Calculated properties

marcasite-type RuSb2 in Pnnm, +2% biaxial strain in the (001) plane; rev-vdW-DF2 (remark: without LO-TO splitting); highest zone-center phonon 213 cm⁻¹
MgZnO2 in P3m1, +1% biaxial strain in the (11-20) plane; GGA-PBEsol; static dielectric constant 7.7
Ge2As2STe4 in Cm; PET-OMAD-S (machine-learned potential); lowest optical phonon at the zone centre (negative if imaginary) -128.9 cm⁻¹
HfWN2 in P-6m2; GGA-PBE; formation energy -0.84 eV per atom
ScInN2 in P4/mmm; GGA-PBE; electron effective mass 0.09 electron masses
GaAlAsSb in P3m1; PET-MAD-S 1.6 (machine-learned potential); bulk modulus 56 GPa
β-Zr; LDA; density of states within about 0.2 eV of the Fermi level 1.807 states/eV per atom; mean Fermi velocity 4.013 10⁵ m/s
Al4PAs2Sb in Amm2; SevenNet-l3i5+D3(BJ) (machine-learned potential); shear modulus (Hill average) 27.75 GPa; Young's modulus (Hill average) 72.80 GPa; Poisson's ratio (Hill average) 0.311; Vickers hardness (empirical estimate) 4.191 GPa; longitudinal speed of sound in a polycrystal 5.308 km/s; transverse speed of sound in a polycrystal 2.778 km/s
SnGeO4 in Cmmm, +1.5% biaxial strain in the (001) plane; rigid-ion Morse (force field); energy relative to the unstrained cell 6.841 meV/atom; mean in-plane stress, positive in tension 6.696 GPa
CdSbSnI in Pmmn, at 0.5 GPa; PBE+D3(BJ); density of states within about 0.2 eV of the Fermi level 0.366 states/eV per atom
VMoSe5 in I4mm; GGA-PBE; volume 36.6 Å³ per atom
CdAl4O7 in C2/c, -1.2% uniaxial strain along [100]; PET-OMAD-S (machine-learned potential); energy relative to the unstrained cell 0.628 meV/atom; uniaxial stress, positive in tension -1.380 GPa